Simulation summary

zirconium vanadium selenide (Zr₂VSe₆), substitutional Sb impurity at the Se site in a sheet, substituted fraction x = 1/24 by DFT-PBEsol (remark: doubtful) → workfunction 5.32 eV
Nb3In (Pm-3n), Au substituting for In, 25% Au by LDA (VWN) → density of states within about 0.4 eV of the Fermi energy 1.267 states/eV per atom
lanthanum zinc tin germanide (La₂Zn₄SnGe₃) (P4̄m2), neutral Zn vacancy (site 3 of 3), cell size N_atoms = 30 by DFT-PBEsol → density of states within about 0.4 eV of the Fermi energy 0.340 states/eV per atom
manganese nickel phosphide (MnNiP) (P4/nmm), (001) surface, 11.6 Å thick layer by r2SCAN+rVV10 → calculated energy band gap 0.00 eV
Ge₇Si₅C₂ (R3m), neutral C interstitial, 42-atom supercell, referenced to the pure elements by vdW-DF3-opt2 (remark: doubtful: it includes the strain energy of another functional's geometry) → formation energy 2.00 eV
GeGaSbSe, substitutional In impurity at the Ge site in a sheet, substituted fraction x = 1/9 by DFT-r2SCAN (remark: doubtful) → workfunction 5.03 eV
niobium tin sulfide (NbSn₂S₆) (R3̄), neutral Sn-on-Nb antisite defect, cell size N_atoms = 36 by DFT-r2SCAN → density of states within about 0.4 eV of the Fermi energy 0.234 states/eV per atom
intermetallic ScPdIn₂ (C2/m), substitutional Pb impurity at the In site (12-fold site), substituted fraction x = 1/16 by DFT-HSE06 → density of states within about 0.4 eV of the Fermi energy 0.455 states/eV per atom
MgAl₂GeN₄ (Pm), neutral Mg-on-Ge antisite defect, cell size N_atoms = 32 by r2SCAN+D3(BJ)-ATM → total magnetization of the cell 2 Bohr magnetons, largest single-site spin moment (m_max) 0.731 Bohr magnetons
intermetallic MgRhPdZn (F4̄3m), (110) surface, 6.4 Å thick layer by DFT-HSE06 → density of states within about 0.2 eV of the Fermi energy 0.212 states/eV per atom
In₈P₃As₂Sb₃ (Cm), substitutional S impurity at the P site (site 1 of 3), substituted fraction x = 1/9 by DFT-r2SCAN (remark: doubtful) → ΔE_sub -0.22 eV
Ta2Mo2WCrN6 (Cm) by DFT-r2SCAN → mean bond length at the Mo site for 6-fold coordination 2.198 Å, mean bond length at the W site for 6-fold coordination 2.193 Å